Computed values

RuTi in Pm-3m, one Cl atom captured by the Ti monovacancy, Cl adjacent to 8 Ru and 5 Ti
functional: RPBE on rescaled r²SCAN geometries
remark: not checked against measurements
binding energy of interstitial Cl to the vacancy (positive if they attract, without zero-point energy): 3.77 eV
binding energy of interstitial Cl to the vacancy (positive if they attract, with zero-point energy from r2SCAN): 3.81 eV

columbium carbide in Fm-3m, one Cl atom captured by the Nb monovacancy, Cl surrounded by 5 Nb and 9 C, with matrix C pushed off the regular sites
functional: r²SCAN+rVV10 on rescaled r²SCAN geometries
remark: not checked against measurements; the small cell strains the interstitial, raising its energy
binding energy of interstitial Cl to the vacancy (positive if they attract, without zero-point energy): 5.19 eV
binding energy of interstitial Cl to the vacancy (positive if they attract, with zero-point energy from r2SCAN): 5.20 eV

molybdenum hemicarbide in Pbcn, one Cl atom captured by the Mo monovacancy, Cl surrounded by 3 Mo and 4 C, with matrix C pushed off the regular sites
functional: DFT (r2SCAN)
remark: not checked against measurements; the lowest interstitial has a host atom off its site, which may take a high barrier to reach; in the undisturbed crystal it would dissolve less, bind to vacancies more strongly and perhaps move faster
binding energy of interstitial Cl to the vacancy (positive if they attract, without zero-point energy): 4.01 eV
binding energy of interstitial Cl to the vacancy (positive if they attract, with zero-point energy): 4.01 eV